compound & space group & case & functional & remark & result \\
\hline
tetragonal Br13Cd3Cs7 & I4/mcm & - & r²SCAN+rVV10 & - & √⟨u²⟩ per Cartesian component for Cs at 298 K 0.197 Å; √⟨u²⟩ per Cartesian component for Cd at 298 K 0.165 Å; √⟨u²⟩ per Cartesian component for Br at 298 K 0.199 Å \\
orthorhombic Ag3Sc & Pmmn & - & r2SCAN meta-GGA & - & ħω_p 4.6 eV; ⟨v_F²⟩^(1/2) 0.57 ×10⁶ m/s; logarithmic moment ωln of the Eliashberg function 13 meV; coupling-weighted RMS phonon energy 17 meV; EPC constant λ × second moment of the phonon energy ⟨ω²⟩ 58 meV²; λ-weighted median phonon energy 13 meV \\
kilchoanite (Ca3O7Si2) & - & - & r2SCAN meta-GGA & - & average vibrational frequency of the calcium atoms 223 cm^-1; average vibrational frequency of the silicon atoms 585 cm^-1; average vibrational frequency of the oxygen atoms 477 cm^-1 \\
hexagonal CuGeLa3Se7 & P63 & T = 600 K & r²SCAN+rVV10 & - & κ_lat 0.97 W/(m K); lattice thermal conductivity κ_pure of isotopically pure material 0.97 W/(m K); κ_lat (grain size 100 nm) 0.79 W/(m K); phonon thermal diffusivity 0.60 mm²/s; CV 1.61 MJ/(m³ K); heat-capacity-weighted phonon–phonon linewidth in per cent of frequency 5.2 \\
tetragonal As2BaGe2 & P42mc & - & r²SCAN and r²SCAN+rVV10 & - & ε_inf 12.4; lattice contribution to the static dielectric constant 6.98; real part of the refractive index 3.52; Δn 0.251; R (below Eg) 0.310; electronic polarizability 25.0 Å³ per formula unit \\
trigonal Mn2Sb2Sr & P-3m1 & T = 300 K & r²SCAN+rVV10 & - & 50% quantile of the κL-weighted phonon frequency distribution for a 100 nm grain size 60 cm^-1; 90% quantile of the κL-weighted phonon frequency distribution for a 100 nm grain size 109 cm^-1 \\
orthorhombic BaO3Zr & Imma & - & r2SCAN meta-GGA & - & average on-site IFC (Ba) 91 N/m; average on-site IFC (Zr) 343 N/m; average on-site IFC (O) 154 N/m \\
CaAuScSe3 & P21/m & - & r²SCAN + SOC & The undoped crystal's own electrons and holes change the coefficient by 10 μV/K or more up to 10¹⁹ per cm³ at 300 K, up to 10²⁰ at 600 K and up to 10²⁰ at 900 K, and the second set's often at heavier doping and lower temperature too. Those values hang on the gap, and on giving electrons and holes the same relaxation time. r2SCAN usually makes a gap too narrow. HSE06 gives these bands a gap of 0.18 eV & undoped Seebeck coefficient at 300 K in the density-of-states scattering model 50 μV K⁻¹; undoped Seebeck coefficient at 600 K in the density-of-states scattering model 19 μV K⁻¹; undoped Seebeck coefficient at 900 K in the density-of-states scattering model 0 μV K⁻¹ \\
cubic Ge3O8Zn2 & P4332 & T = 300 K & r2SCAN meta-GGA & - & frequency at 50% cumulative lattice thermal conductivity 47 cm^-1; frequency at 90% cumulative lattice thermal conductivity 91 cm^-1 \\
SnNb2O6 & C2/c & holes & HSE06 + SOC & - & Seebeck coefficient (1e+18 cm⁻³ doping, 600 K) 622 μV K⁻¹; Seebeck coefficient (1e+19 cm⁻³ doping, 600 K) 424 μV K⁻¹; Seebeck coefficient (1e+20 cm⁻³ doping, 600 K) 231 μV K⁻¹; Seebeck coefficient (1e+21 cm⁻³ doping, 600 K) 70 μV K⁻¹ \\
monoclinic KLaO3Pd & C2/m & T = 300 K & r2SCAN meta-GGA & - & κL along a 4.9 W/(m K); lattice thermal conductivity along the b axis 5.2 W/(m K); c-axis lattice thermal conductivity 1.6 W/(m K) \\
SrB5O7F3 & Cmc21 & - & r2SCAN meta-GGA & without LO-TO splitting & highest optical phonon frequency at Γ 1459 cm^-1 \\